DFT results

aqueous cleavage of the Si-O bond of SiF3-OSO2OH (a cluster model of SiO2 in sulfuric acid) by water (helped by H3PO4), extra explicit waters: 3, etchant: 1 M, mechanism: associative by PBE0-D3(BJ)/SMD//B3LYP-D4 (remark: this method missed its lab check; the change with temperature is unreliable; a lower path may exist) -> log10 k (Eyring, per bond, k in s⁻¹, 80 °C, 1 M etchant) 7.7, log10 k (Eyring, per bond, k in s⁻¹, 160 °C, 1 M etchant) 8.8
first intermediate in the aqueous cleavage of the Si-N bond of Si(OH)F2-NHSiH3 (a cluster model of silicon nitride) by F⁻, 3 further explicit waters, etchant at 1 mol/L, associative path; at this point: adduct by ωB97M-V/SMD//B3LYP-D4 -> Wiberg bond index of the Si–N bond to the leaving group 0.70, IAO-derived charge of the silicon center 1.91 e, q_IAO(leaving N) -1.18 e
Si-terminated C40 NbSi2(10-10) with a flat, clean surface, cut with its top layer 0.66 Å above the next (Si) layer, termination variant 1, primitive surface cell by r2SCAN + Boltzmann transport (remark: this method missed its lab check on pure metals) -> 1 - p (0 for a specular surface) 0.316, resistivity size-effect coefficient per surface, Δρ × t, thick-film limit, average over current directions 10.24 μΩ cm nm, surface-scattering contribution to the resistivity–thickness product per surface, thick-film limit, current along [1-210] 9.94 μΩ cm nm, surface-scattering contribution to the resistivity–thickness product per surface, thick-film limit, current along [0001] 10.50 μΩ cm nm, 1 - p, unrelaxed (0 for a specular surface) 0.292, excess resistivity × film thickness per surface, thick-film limit, assuming completely diffuse surface scattering 32.40 μΩ cm nm
moly disilicide (I4/mmm, tetragonal), Si-site Sb (Sb_Si) by DFT (PBEsol) (remark: not checked against measurements) -> formation energy relative to the most stable Sb site in the extreme Mo-rich limit, where a native defect has zero formation energy 0.00 eV, formation energy relative to the most stable Sb site in the extreme Si-rich limit, where a native defect has zero formation energy 0.16 eV, formation energy relative to the most stable Sb site, at the midpoint of the chemical potential range 0.00 eV
amorphous Ta2O5 with 4.7 OH per nm², reaction C4H9S* + H2 → BuSH + H* at a full inhibitor layer of butanethiol (bound by BuSH + OH* → C4H9S* + H2O; 3.1 per nm²), 1.27 nm² cell, gas at 10 Pa by transition-state theory on ωB97M-V//r2SCAN+rVV10 (remark: r2SCAN+rVV10 missed its lab check on layers' densities and losses; one patch of a glass that a learned potential made; the slab has a lower form) -> log10 of the site-normalized net reaction rate in s⁻¹ at 150 °C, with competing channels neglected -12.4, log10 of the site-normalized net reaction rate in s⁻¹ at 250 °C, with competing channels neglected -9.6, log10 of the site-normalized net reaction rate in s⁻¹ at 350 °C, with competing channels neglected -7.7, log10 of the site-normalized net reaction rate in s⁻¹ at 450 °C, with competing channels neglected -6.3
bare a-InGaZnO4, C atom (bonded to H, 2 C and Pt, and to Zn of the surface) of intact adsorbed Pt(MeCp)Me3, adsorbed at an areal density of 0.86/nm² by HSE06 ΔSCF on r2SCAN+rVV10 geometries (remark: not checked against measurements; one small patch, and a learned potential made the glass) -> core-level C 1s binding-energy shift (relative to C bonded to H, 2 C and Pt in gaseous Pt(MeCp)Me3, 1.41, 1.43 and 2.33 Å from its heavy neighbours) 0.57 eV
baddeleyite-type hafnium dioxide, Hf-site Al (Al_Hf), defect charge of +1 by r2SCAN meta-GGA -> on-site IFC of Al (softest axis) 11.7 eV/Å², Al self-force constant in the principal direction of intermediate stiffness 21.3 eV/Å², maximum principal value of the onsite force-constant tensor Φii of the aluminum atom 24.6 eV/Å²
Hf(OMe)4 adsorbed on TiN(111), with a full layer of O in the places of the next N, and H on one O in three, molecular adsorption, coverage 1.08 nm⁻² by r2SCAN+rVV10 (remark: an idealized termination) -> substrate deformation energy E_def,sub 0.86 eV, distortion energy of the adsorbate, E_dist,ads 1.14 eV, interaction energy between the distorted adsorbate and distorted surface -4.28 eV, E_ads,nl (nonlocal dispersion part of the adsorption energy) -0.65 eV
C (Fd-3m), Ir on C's site, in its lowest form at each charge by HSE06 hybrid DFT (remark: it may have changed its form) -> ΔEf at +2% biaxial strain in the (001) plane, lowest-energy defect orientation, q = -1, EF = E_VBM -1838 meV
cubic boron monoarsenide, B vacancy defect (Vac_B), lowest-energy configuration for each charge state by HSE06 hybrid DFT (remark: not checked against measurements) -> change in defect formation energy at -1.5% volumetric strain under hydrostatic deformation, charge state -2, Fermi level at the VBM -31 meV, change in defect formation energy at +1.5% volumetric strain under hydrostatic deformation, charge state -2, Fermi level at the VBM 20 meV, ΔEf at -2% biaxial strain in the (001) plane, lowest-energy defect orientation, q = -2, EF = E_VBM -420 meV, ΔEf at +2% biaxial strain in the (001) plane, lowest-energy defect orientation, q = -2, EF = E_VBM -516 meV, change in defect formation energy at -1% strain under uniaxial stress along [110] for charge state -2, most favorable orientation, Fermi level at the VBM -243 meV, change in defect formation energy at +1% strain under uniaxial stress along [110] for charge state -2, most favorable orientation, Fermi level at the VBM -123 meV
the gas-phase reaction Cr(vtms)(CO)5 → Cr(vtms)(CO)4 + CO, vtms: vinyltrimethylsilane by a collision-limit estimate on PBE0-D3(BJ) (remark: not checked against measurements) -> upper-limit estimate of log10(k∞ / s⁻¹) at T = 200 °C 3.8, upper-limit estimate of log10(k∞ / s⁻¹) at T = 300 °C 6.2, upper-limit estimate of log10(k∞ / s⁻¹) at T = 400 °C 7.9
gas-phase reaction Lu(OtBu)3 → Lu(OtBu)2 + OtBu by a collision-limit estimate on PBE0-D3(BJ) (remark: not checked against measurements) -> upper-limit estimate of log10(k∞ / s⁻¹) at T = 200 °C -28.9, upper-limit estimate of log10(k∞ / s⁻¹) at T = 300 °C -20.6, upper-limit estimate of log10(k∞ / s⁻¹) at T = 400 °C -14.7